DFT results

formula, space group, system, theory, result
CdI2-type Se2Sn, -, "indium atom occupying a tin lattice site, 1/9 substitution", DFT (LDA), computed HOMO-LUMO gap 0.000 eV
YSc4N5, I4/m, "O substituting for N (next to 4 Sc and 2 Y), 5% O", DFT-PBE, computed HOMO-LUMO gap 0.000 eV
Ga4P3N, Cm, "C substituting for P (site 2 of 3), 16.7% C", DFT-PBEsol, computed HOMO-LUMO gap 0.000 eV
Mn3Se2Te, P-3m1, "Bi substituting for Te, 1 in 6", DFT-PBEsol, computed HOMO-LUMO gap 0.000 eV
ordered Ge0.25Si0.75O2, #5, "nitrogen atom occupying an oxygen lattice site (site 2 of 4), with 6.25% nitrogen", HSE06@PBE, computed HOMO-LUMO gap 3.067 eV; total spin moment per cell 1 μB; largest local spin magnetic moment μ_spin 0.296 μB
ordered WS0.75Se1.25, #156, "neutral selenium antisite on the tungsten site (site 3 of 4), supercell size: 36 atoms", PBE+D3(BJ), computed HOMO-LUMO gap 0.000 eV
PtSSe3Sn, #6, -, DFT (LDA), computed HOMO-LUMO gap 0.099 eV
Sn2Ge3Si3, P3m1, "In substituting for Sn (next to 1 Ge and 3 Si), 1 in 8", DFT (LDA), computed HOMO-LUMO gap 0.000 eV